Computed values

According to rev-vdW-DF2, the AbC AcB antiparallel stacking of bilayer CdI₂-type CaBr₂ (stacking listed bottom to top, anions in uppercase) (remark: not checked against measurements; sensitive to the choice of valence shells) has an interlayer spacing between the facing atomic planes of 3.151 Å.

At the LDA level, a single GaSe-type AlSe layer on a single HfSe₂ layer in antiparallel orientation and AbC AccA registry (stacking listed bottom to top, anions in uppercase, layers strained to a common in-plane lattice constant) (remark: not checked against measurements) shows an interlayer spacing between the facing atomic planes of 3.013 Å, an electrostatic potential step (vacuum above minus below) of 123.3 mV, an interlayer shear mode of rigid layers of 16.0 cm-1 and an interlayer breathing mode of rigid layers of 31.5 cm-1.